Computed values

PET-OMat-S (machine-learned potential) predicts that MoTiN₂ (space group P6̄m2, hexagonal) ((101̄0) in-plane biaxial strain of -3%, no out-of-plane cell relaxation) has an energy relative to the unstrained cell of 46.36 meV/atom and a mean in-plane stress, positive in tension of -26.95 GPa.
r²SCAN predicts that Ba2SrHfTi2O9 (space group Cmmm) (-1% biaxial strain in the (001) plane) has an energy relative to the unstrained cell of 3.348 meV/atom and a mean in-plane stress, positive in tension of -3.908 GPa.
SevenNet-l3i5 (machine-learned potential) gives a two-dimensional structure of SnO (biaxially strained in plane by +1%) an energy relative to the unstrained cell of 1.639 meV/atom and a mean in-plane stress, positive in tension of 0.681 N/m.
PET-OMat-S+D3(BJ) (machine-learned potential) gives tetragonal YOCl (space group P4/nmm) (+3% biaxial strain in the (110) plane) an energy relative to the unstrained cell of 14.43 meV/atom and a mean in-plane stress, positive in tension of 4.310 GPa.
MACE-MPA-0+D3(BJ) (machine-learned potential) predicts that NiPtRu₂Ge₄ (space group Pm, monoclinic) ((001) in-plane biaxial strain of +1.6%, no out-of-plane cell relaxation) has an energy relative to the unstrained cell of 8.626 meV/atom and a mean in-plane stress, positive in tension of 5.533 GPa.
PET-OMat-S (machine-learned potential) gives ordered Ge₀.₁₂₅Si₀.₈₇₅C (space group P3m1, trigonal) (-2.25% strain applied along the [0001] axis) an energy relative to the unstrained cell of 8.950 meV/atom and a uniaxial stress, positive in tension of -11.98 GPa.
PBEsol gives Ti₂SrBaO₆ (space group Pmm2, orthorhombic) ((100) in-plane biaxial strain of +1%, no out-of-plane cell relaxation) an energy relative to the unstrained cell of 2.183 meV/atom and a mean in-plane stress, positive in tension of 3.117 GPa.
MACE-MPA-0 (machine-learned potential) predicts that In2GaAl3N6 (space group Cm) (-3.6% biaxial strain in the (001) plane) has an energy relative to the unstrained cell of 31.11 meV/atom and a mean in-plane stress, positive in tension of -11.64 GPa.
Tersoff (force field) gives ordered Si₀.₅Ge₀.₅ (space group Imm2, orthorhombic) ((001) in-plane biaxial strain of -1.5%, no out-of-plane cell relaxation) an energy relative to the unstrained cell of 6.640 meV/atom and a mean in-plane stress, positive in tension of -3.227 GPa.
PET-OMat-S (machine-learned potential) predicts that Ruddlesden–Popper Nb₂SrLi₂O₇ (space group I4/mmm, tetragonal) (biaxially strained by +2% in the (001) plane) has an energy relative to the unstrained cell of 8.935 meV/atom and a mean in-plane stress, positive in tension of 5.701 GPa.
PET-OMat-S (machine-learned potential) predicts that Li3NbS4 (space group P-43m) (+2.25% biaxial strain in the (001) plane, other dimensions held) has an energy relative to the unstrained cell of 2.673 meV/atom and a mean in-plane stress, positive in tension of 0.636 GPa.
PET-OMat-S (machine-learned potential) predicts that NaI (space group Fm3̄m, cubic) (biaxially strained by +0.8% in the (110) plane) has an energy relative to the unstrained cell of 0.425 meV/atom and a mean in-plane stress, positive in tension of 0.236 GPa.
SevenNet-l3i5 (machine-learned potential) gives Ga₃InCu₄O₈ (space group P3̄m1, trigonal) (biaxially strained by +1% in the (101̄0) plane) an energy relative to the unstrained cell of 2.335 meV/atom and a mean in-plane stress, positive in tension of 3.066 GPa.
PBE predicts that ordered ZnSe₀.₅Te₀.₅ (space group P3m1, trigonal) ([112̄0], [11̄00] shear strain component = +1.5%) has an energy relative to the unstrained cell of 0.426 meV/atom and a shear stress of 0.347 GPa.
PET-OMAD-S (machine-learned potential) predicts that AuAgK₄SbAs (space group Cm, monoclinic) (biaxially strained by +0.75% in the (001) plane) has an energy relative to the unstrained cell of 0.373 meV/atom and a mean in-plane stress, positive in tension of 0.257 GPa.
PET-OMat-S (machine-learned potential) predicts that theta-Al₂O₃ (+0.8% strain applied along the [010] axis) has an energy relative to the unstrained cell of 0.645 meV/atom and a uniaxial stress, positive in tension of 2.690 GPa.
PET-MAD-S 1.6 (machine-learned potential) gives HfZrSi2O8 (space group I-4) (+2% uniaxial strain along [001], other dimensions held) an energy relative to the unstrained cell of 4.023 meV/atom and a uniaxial stress, positive in tension of 6.283 GPa.
SevenNet-l3i5+D3(BJ) (machine-learned potential) predicts that ordered Ge₀.₅Si₂.₅N₄ (space group I4̄, tetragonal) (biaxially strained by +2% in the (110) plane) has an energy relative to the unstrained cell of 12.43 meV/atom and a mean in-plane stress, positive in tension of 9.811 GPa.
PET-OMAD-S (machine-learned potential) gives In₃Au₂Pd (space group Cmmm, orthorhombic) (biaxially strained by -2% in the (100) plane) (remark: doubtful: it relaxed to a cell whose proportions differ from the given one's by over 8%) an energy relative to the unstrained cell of 5.791 meV/atom and a mean in-plane stress, positive in tension of -2.365 GPa.
SevenNet-l3i5+D3(BJ) (machine-learned potential) predicts that Ga2SeS (space group P3m1) (+3% uniaxial strain along [1-100]) has an energy relative to the unstrained cell of 4.558 meV/atom and a uniaxial stress, positive in tension of 2.123 GPa.
r2SCAN+rVV10 predicts that ZnGaInO₄ (space group R3m, rhombohedral) ((0001) in-plane biaxial strain of +1.6%, no out-of-plane cell relaxation) has an energy relative to the unstrained cell of 7.486 meV/atom and a mean in-plane stress, positive in tension of 6.233 GPa.
PBE gives Te (space group Pm3̄m, cubic) (biaxially strained by +2% in the (001) plane) (remark: doubtful) an energy relative to the unstrained cell of 8.209 meV/atom.
PW91 gives ordered PtGe₀.₅Si₀.₅ (space group Pmn2₁, orthorhombic) ((010) in-plane biaxial strain of +2%, no out-of-plane cell relaxation) (remark: doubtful: it includes the strain energy of another functional's geometry) an energy relative to the unstrained cell of -15.17 meV/atom.
PBEsol gives ZnMg₂O₃ (space group P3̄m1, trigonal) (uniaxial strain ∥ [0001]: -1.5%, transverse dimensions constant) an energy relative to the unstrained cell of 2.416 meV/atom and a uniaxial stress, positive in tension of -5.060 GPa.